First-principles data

- pyrite-type platinum diantimonide: rev-vdW-DF2 electronic density of states near the Fermi level (within about 0.4 eV) 0.208 states/eV per atom
- In4Te3 (space group R-3m), Sb substituting for In (next to 6 Te), 1 in 16: GGA-PBEsol (remark: doubtful) electronic density of states near the Fermi level (within about 0.4 eV) 0.402 states/eV per atom
- Ga2NP (space group P3m1, trigonal), S substituting for P, under -4.5% of biaxial strain in the (0001) plane, 11.1% S: GGA-PBE electronic density of states near the Fermi level (within about 0.4 eV) 0.097 states/eV per atom
- Co3Ni2Si10 (space group C2/m, monoclinic), Zn substituting for Si (site 5 of 5), 1 in 30: GGA-PBE electronic density of states near the Fermi level (within about 0.4 eV) 0.250 states/eV per atom